{"compound": "Th3Ni3Sb4", "space_group": "I-43d", "system": "(211)-oriented surface, treated as non-magnetic", "method": "r2SCAN+rVV10", "remark": "may be polar", "surface energy [J/m²]": 1.6}
{"compound": "Ag3TaTe4", "space_group": "P-43m", "system": "(310)-oriented surface", "method": "r2SCAN", "remark": "may be polar", "surface energy [J/m²]": 0.4}
{"compound": "MnFe4Ga", "space_group": "P3m1", "system": "(02-21)-oriented surface", "method": "r2SCAN", "surface energy [J/m²]": 2.0}
{"compound": "Hf2SnN MAX phase", "space_group": "P63/mmc", "system": "(0001)-oriented surface", "method": "r2SCAN", "surface energy [J/m²]": 1.5}
{"compound": "Ir2B3", "space_group": "P63/mmc", "system": "(10-11)-oriented surface", "method": "r2SCAN", "surface energy [J/m²]": 1.9}
{"compound": "scheelite-type EuMoO4", "system": "(213)-oriented surface", "method": "r2SCAN+U+rVV10", "surface energy [J/m²]": 0.9}
{"compound": "ordered Mg0.5Cd0.5SnP2", "space_group": "I-4", "system": "(211)-oriented surface", "method": "r2SCAN", "surface energy [J/m²]": 0.8}
{"compound": "ordered Sr0.25Ca1.75MgO3", "space_group": "P3m1", "system": "(10-12)-oriented surface", "method": "r2SCAN", "surface energy [J/m²]": 1.2}
{"compound": "RhTe2", "space_group": "Pa-3", "system": "(100) surface", "method": "r2SCAN", "surface energy [J/m²]": 0.4}
{"compound": "Zr3Ge", "space_group": "P42/n", "system": "(130)-oriented surface", "method": "r2SCAN+rVV10", "surface energy [J/m²]": 2.1}
{"compound": "Zr6As2O", "space_group": "C2/m", "system": "(20-1)-oriented surface", "method": "PBEsol", "surface energy [J/m²]": 1.9}
{"compound": "Cr4Re", "space_group": "I4/m", "system": "(501)-oriented surface", "method": "r2SCAN", "surface energy [J/m²]": 3.0}
{"compound": "BaRh2Si9", "space_group": "C2/c", "system": "(010) surface", "method": "r2SCAN", "remark": "may be polar", "surface energy [J/m²]": 1.2}
{"compound": "Ca5Ge2N6", "space_group": "C2/c", "system": "(11-2) surface", "method": "r2SCAN", "surface energy [J/m²]": 1.0}
{"compound": "Si2Te", "space_group": "I-42m", "system": "(101) surface", "method": "r2SCAN+rVV10", "remark": "perhaps lowered by a distortion", "surface energy [J/m²]": 0.7}
{"compound": "LuSiB", "space_group": "P-6m2", "system": "(0001)-oriented surface", "method": "r2SCAN", "surface energy [J/m²]": 1.8}